Holes in K2Pb2Ge2O7 (P-3) was studied in HSE06 + spin-orbit coupling, where its maximum PF/τ at 300 K equals 11 ×10¹⁰ W/(m K² s), its maximum PF/τ at 600 K equals 18 ×10¹⁰ W/(m K² s) and its maximum PF/τ at 900 K equals 21 ×10¹⁰ W/(m K² s).
Within r2SCAN + spin-orbit coupling, holes in Ca(OH)2 (P21/c) is found to have a maximum PF/τ at 300 K of 25 ×10¹⁰ W/(m K² s), a maximum PF/τ at 600 K of 39 ×10¹⁰ W/(m K² s) and a maximum PF/τ at 900 K of 42 ×10¹⁰ W/(m K² s).
Within r2SCAN + spin-orbit coupling, n-type conduction in CuAlTe2 (Pm) (remark: The undoped crystal's own electrons and holes change the coefficient by 10 μV/K or more up to 10¹⁸ per cm³ at 900 K, and the second set's often at heavier doping and lower temperature too. Those values hang on the gap, and on giving electrons and holes the same relaxation time. r2SCAN usually makes a gap too narrow. HSE06 gives these bands a gap of 1.30 eV) is found to have a maximum PF/τ at 300 K of 7.4 ×10¹⁰ W/(m K² s), a maximum PF/τ at 600 K of 29 ×10¹⁰ W/(m K² s) and a maximum PF/τ at 900 K of 63 ×10¹⁰ W/(m K² s).
Within HSE06 + spin-orbit coupling, electrons in pyrochlore Lu2Ti2O7 (Fd-3m) is found to have a maximum PF/τ at 300 K of 7.3 ×10¹⁰ W/(m K² s), a maximum PF/τ at 600 K of 22 ×10¹⁰ W/(m K² s) and a maximum PF/τ at 900 K of 33 ×10¹⁰ W/(m K² s).
Valence-band holes in KMgSb (P4/nmm) was studied in HSE06 + spin-orbit coupling, where its maximum PF/τ at 300 K equals 6.2 ×10¹⁰ W/(m K² s), its maximum PF/τ at 600 K equals 15 ×10¹⁰ W/(m K² s) and its maximum PF/τ at 900 K equals 27 ×10¹⁰ W/(m K² s).
Valence-band holes in ordered AgGaTe1.5Se0.5 (C2) was studied in HSE06 + spin-orbit coupling, where its maximum power factor per unit relaxation time (PF/τ) for Seebeck magnitudes ≥ 100 μV/K at 300 K equals 4.4 ×10¹⁰ W/(m K² s) and its maximum power factor per unit relaxation time (PF/τ) for Seebeck magnitudes ≥ 100 μV/K at 600 K equals 18 ×10¹⁰ W/(m K² s).
N-type conduction in Sr2OI2 (Ibam) was studied in HSE06 + spin-orbit coupling, where its maximum power factor per unit relaxation time (PF/τ) for Seebeck magnitudes ≥ 100 μV/K at 300 K equals 3.5 ×10¹⁰ W/(m K² s).
Within HSE06 + spin-orbit coupling, electrons in Al(TeO3)F (P21/c) is found to have a maximum PF/τ at 300 K of 13 ×10¹⁰ W/(m K² s), a maximum PF/τ at 600 K of 24 ×10¹⁰ W/(m K² s) and a maximum PF/τ at 900 K of 31 ×10¹⁰ W/(m K² s).
Within HSE06 + spin-orbit coupling, valence-band holes in ZrTi2Pt4Sb4 (I-42m) is found to have a maximum PF/τ at 300 K of 18 ×10¹⁰ W/(m K² s), a maximum PF/τ at 600 K of 41 ×10¹⁰ W/(m K² s) and a maximum PF/τ at 900 K of 55 ×10¹⁰ W/(m K² s).
Valence-band holes in Rb2PdI2Br4 (I4/mmm) was studied in HSE06 + spin-orbit coupling, where its maximum PF/τ at 300 K equals 10 ×10¹⁰ W/(m K² s), its maximum PF/τ at 600 K equals 26 ×10¹⁰ W/(m K² s) and its maximum PF/τ at 900 K equals 39 ×10¹⁰ W/(m K² s).
Valence-band holes in Ag2BeSiS4 (I-4) was studied in HSE06 + spin-orbit coupling, where its maximum PF/τ at 300 K equals 26 ×10¹⁰ W/(m K² s), its maximum PF/τ at 600 K equals 51 ×10¹⁰ W/(m K² s) and its maximum PF/τ at 900 K equals 61 ×10¹⁰ W/(m K² s).
Within HSE06 + spin-orbit coupling, valence-band holes in orthorhombic MgGeN2 is found to have a maximum power factor per unit relaxation time (PF/τ) for Seebeck magnitudes ≥ 100 μV/K at 300 K of 7.8 ×10¹⁰ W/(m K² s).